- ZrReSi (P6̄2m, no. 189): phonons alone in r²SCAN, at 300 K r2SCAN electron mean free path at 300 K 8.4 nm